Relaxed structures from a DFT study of a free-standing (112) film of 8 cation layers cut from tetragonal (P42/nmc) HfO2; indexed on a 3.6 × 3.6 × 5.2 Å cell, with 1 × (3 O replaced by 2 N) on each face per 36 Å² cell

They can include metastable forms, forms that only their symmetry keeps from distorting, and reference structures, such as a clean host or a free molecule. Many lattices were held, and may come from another functional. Learned potentials proposed many of the starting structures, and made any amorphous part.

A film (16 Hf, 4 N and 26 O atoms), relaxed in r2SCAN+rVV10:
46
Lattice="5.0421 0 0 0 7.2123 0 0 0 27.6" pbc="T T F"
O 0.994 1.971 7.013
O 3.429 2.093 7.194
N 1.373 5.569 7.321
Hf 2.154 0.281 7.505
Hf 2.122 3.65 7.519
O 3.94 7.06 8.278
Hf 4.758 1.846 8.683
O 3.592 4.156 8.923
Hf 0.156 5.656 9.124
O 1.037 3.498 9.171
N 1.219 0.391 9.295
O 3.548 1.865 10.298
Hf 2.611 3.779 10.764
O 1.299 5.423 10.904
O 3.827 6.076 10.887
Hf 2.36 0.357 11.084
O 1.446 2.292 11.568
O 3.987 3.784 12.201
Hf 4.912 5.722 12.615
O 1.253 0.049 12.839
O 3.773 0.745 12.831
Hf 0.111 2.301 13.069
O 1.084 4.249 13.447
O 3.604 5.686 14.15
Hf 2.632 0.421 14.531
O 1.256 1.982 14.767
O 3.778 2.675 14.761
Hf 2.39 4.212 14.983
O 1.466 6.151 15.396
O 3.969 0.43 16.031
Hf 4.883 2.366 16.516
O 1.306 3.862 16.713
O 3.82 4.514 16.694
Hf 0.092 6.155 16.835
O 1.031 0.858 17.298
N 3.741 2.332 18.303
O 3.558 6.438 18.429
Hf 2.679 4.279 18.474
O 1.072 5.783 18.678
Hf 2.238 0.877 18.915
O 1.418 2.875 19.316
Hf 4.675 2.441 20.094
Hf 4.643 6.287 20.081
N 3.897 4.366 20.277
O 0.908 0.631 20.404
O 3.515 0.754 20.587

A film (16 Hf, 4 N and 26 O atoms), relaxed in r2SCAN+rVV10:
46
Lattice="5.0421 0 0 0 7.2123 0 0 0 27.6" pbc="T T F"
O 1.131 1.908 6.982
O 1.6 5.601 7.178
O 3.533 2.116 7.334
Hf 2.327 0.294 7.515
Hf 2.201 3.663 7.532
O 4.149 6.983 8.141
Hf 4.951 1.829 8.737
O 3.576 4.316 8.945
N 1.049 3.581 9.129
N 1.389 0.325 9.29
Hf 0.213 5.631 9.258
O 3.633 1.845 10.282
Hf 2.614 3.722 10.707
O 4.035 6.201 10.877
O 1.468 5.47 11.003
Hf 2.444 0.349 11.144
O 1.481 2.243 11.567
O 4.051 3.818 12.156
Hf 4.986 5.725 12.66
O 1.298 0.062 12.903
O 3.801 0.771 12.872
Hf 0.139 2.322 13.072
O 1.119 4.244 13.485
O 3.633 5.7 14.151
Hf 2.663 0.444 14.582
O 1.282 2.003 14.784
O 3.806 2.685 14.769
Hf 2.447 4.236 14.996
O 1.525 6.149 15.451
O 4.015 0.445 16.079
Hf 4.91 2.362 16.528
O 3.889 4.515 16.71
O 1.385 3.85 16.767
Hf 0.172 6.18 16.929
O 1.115 0.924 17.304
N 3.796 2.314 18.333
Hf 2.63 4.287 18.407
O 3.666 6.409 18.49
N 1.201 5.849 18.774
Hf 2.257 0.762 18.965
O 1.492 2.884 19.41
Hf 4.712 2.401 20.096
Hf 4.772 6.267 20.118
O 4.008 4.347 20.362
O 0.92 0.687 20.49
O 3.557 0.74 20.618

A film (16 Hf, 4 N and 26 O atoms), relaxed in r2SCAN+rVV10:
46
Lattice="5.0421 0 0 0 7.2123 0 0 0 27.6" pbc="T T F"
O 3.915 5.518 7.019
O 3.433 2.001 7.196
O 1.512 5.73 7.374
Hf 2.718 3.905 7.549
Hf 2.846 0.066 7.565
O 0.898 3.384 8.185
Hf 0.095 5.44 8.774
O 1.474 0.717 8.982
N 4.002 7.198 9.161
Hf 4.838 2.03 9.304
N 3.656 3.934 9.324
O 1.408 5.458 10.325
Hf 2.436 0.124 10.741
O 1.011 2.598 10.921
O 3.581 1.868 11.043
Hf 2.602 3.959 11.177
O 3.57 5.855 11.595
O 0.997 0.224 12.189
Hf 0.061 2.124 12.709
O 3.751 3.677 12.926
O 1.248 4.375 12.908
Hf 4.919 5.935 13.091
O 3.927 0.635 13.519
O 1.399 2.097 14.219
Hf 2.394 4.053 14.614
O 3.797 5.604 14.827
O 1.258 6.303 14.789
Hf 2.617 0.646 15.053
O 3.546 2.559 15.461
O 1.049 4.061 16.101
Hf 0.119 5.974 16.513
O 3.726 0.278 16.763
O 1.203 0.861 16.8
Hf 4.907 2.543 16.945
O 3.97 4.522 17.322
O 1.265 5.86 18.314
Hf 2.43 0.731 18.541
O 1.393 2.847 18.478
N 3.862 2.267 18.785
Hf 2.872 4.301 19.014
O 3.596 6.409 19.309
Hf 0.333 2.632 20.141
Hf 0.347 6.016 20.107
N 1.131 0.705 20.293
O 4.146 4.265 20.569
O 1.515 4.38 20.581

A film (16 Hf, 4 N and 26 O atoms), relaxed in r2SCAN+rVV10:
46
Lattice="5.0421 0 0 0 7.2123 0 0 0 27.5" pbc="T T F"
O 2.234 5.713 7.002
O 1.399 2.026 7.253
Hf 2.617 0.388 7.666
O 3.793 2.273 7.728
Hf 2.462 3.836 7.719
O 4.396 7.132 8.436
Hf 0.234 1.936 9.058
N 1.163 3.853 9.232
O 3.664 4.488 9.297
N 1.647 0.306 9.423
Hf 0.285 5.765 9.617
O 3.948 1.951 10.723
Hf 2.655 3.845 10.945
Hf 2.563 0.385 11.323
O 1.46 2.249 11.309
O 1.601 5.578 11.275
O 4.181 6.278 11.258
O 3.96 3.935 12.545
O 1.129 0.276 12.823
Hf 0.073 2.232 12.802
Hf 0.12 5.672 13.03
O 3.533 0.966 13.163
O 1.31 4.012 13.304
O 3.715 5.791 14.522
O 0.701 1.861 14.712
Hf 2.353 0.627 14.795
O 1.185 6.119 14.947
Hf 2.373 4.293 15.027
O 3.232 2.509 15.298
O 0.711 4.037 16.152
O 3.49 0.299 16.548
Hf 4.813 2.297 16.593
Hf 4.939 5.977 16.577
O 0.96 0.655 16.828
O 3.41 4.566 16.938
O 1.289 2.682 18.316
N 1.105 5.772 18.306
Hf 2.194 0.56 18.439
O 3.763 2.165 18.53
Hf 2.61 4.313 18.81
O 3.517 6.35 19.114
Hf 0.198 2.556 19.956
Hf 0.191 5.909 20.057
N 0.962 0.65 20.221
O 3.955 4.141 20.302
O 1.357 4.193 20.498

A film (16 Hf, 4 N and 26 O atoms), relaxed in r2SCAN+rVV10:
46
Lattice="5.0421 0 0 0 7.2123 0 0 0 27.1" pbc="T T F"
O 1.01 2.189 6.984
O 3.452 2.211 7.183
N 1.405 5.743 7.257
Hf 2.168 0.477 7.454
Hf 2.169 3.832 7.51
O 3.789 0.062 8.596
Hf 4.796 2.092 8.679
O 3.653 4.226 8.917
O 1.083 3.699 9.149
Hf 0.205 5.823 9.091
N 1.202 0.608 9.18
O 3.986 2.026 10.562
O 1.569 5.686 10.591
Hf 2.566 0.39 10.819
Hf 2.673 3.993 10.872
O 4.038 6.02 10.939
O 1.65 2.299 11.285
O 3.998 3.891 12.425
O 1.321 0.185 12.458
Hf 0.096 2.194 12.532
Hf 0.013 5.82 12.731
O 3.828 0.617 12.801
O 1.437 4.31 12.776
O 1.06 2.026 14.321
O 3.715 5.725 14.297
Hf 2.49 0.52 14.369
Hf 2.409 4.145 14.563
O 1.18 6.153 14.639
O 3.54 2.446 14.683
O 0.854 4.039 15.811
O 3.509 0.316 16.161
Hf 4.874 2.346 16.228
Hf 4.981 5.949 16.28
O 0.937 0.653 16.507
O 3.561 4.315 16.537
O 1.421 2.641 17.95
N 1.301 5.731 17.92
Hf 2.3 0.516 18.008
O 3.892 2.114 18.182
Hf 2.751 4.247 18.42
O 3.756 6.277 18.506
Hf 0.335 2.508 19.59
Hf 0.336 5.862 19.645
N 1.099 0.596 19.841
O 4.094 4.128 19.917
O 1.494 4.15 20.116
